{"formula": "LaCoSn", "sg": "No. 129", "xc": "GGA-PBEsol", "mean atomic volume [Å^3/atom]": 23}
{"formula": "AgAlSiS4", "sg": "No. 82", "xc": "PBEsol+D3(BJ)", "harmonic mean of the directional hole effective masses [m₀]": 1.452}
{"formula": "CaReF6", "sg": "No. 148", "case": "uniaxially strained by -2.4% along [0001], zero transverse strain", "xc": "HSE06 hybrid DFT", "maximum local spin moment [μ_B]": 2.698, "median of the optical transition energies [eV]": 13.70}
{"formula": "Nb4CoPtAl6", "sg": "No. 164", "case": "(0001) in-plane biaxial strain of -0.8%", "xc": "GGA-PBEsol", "mean atomic volume [Å^3/atom]": 15}
{"formula": "HfTiTe4", "sg": "No. 74", "xc": "r²SCAN+D3(BJ)", "mean atomic volume [Å^3/atom]": 29}
{"formula": "Mg6GeO8", "sg": "No. 225", "case": "(001) in-plane biaxial strain of +1.6%", "xc": "GGA-PBEsol", "mean atomic volume [Å^3/atom]": 10}
{"formula": "Ti6ZnGa", "sg": "No. 200", "case": "(001) biaxial strain, ε∥ = +4.5%, ε⊥ = 0", "xc": "PET-OMat-S (machine-learned potential)", "strain energy per atom [meV per atom]": 51.16, "half-trace of the in-plane stress tensor (compression negative) [GPa]": 9.957}
{"formula": "phi-AgIn2", "sg": "I4/mcm", "xc": "r2SCAN meta-GGA", "ΔEf [eV atom⁻¹]": 0.0}
{"formula": "GeBiSbSe4", "sg": "No. 8", "xc": "r²SCAN+rVV10", "mass per unit volume [g cm⁻³]": 6.394, "mean nearest-neighbor separation [Å]": 2.787}
{"formula": "Cd2Al3GaSe8", "sg": "C2", "xc": "mBEEF", "harmonic mean of the directional hole effective masses [m₀]": 0.537}
{"formula": "PtCu3", "sg": "Pm-3m", "case": "-2% biaxial strain in the (110) plane", "xc": "HSE06 hybrid DFT", "remark": "doubtful", "Fermi-surface average of vF [10⁵ m/s]": 8.296}
{"formula": "CoSn8", "sg": "P-62m", "xc": "AM05", "ΔEf [eV atom⁻¹]": 0.0}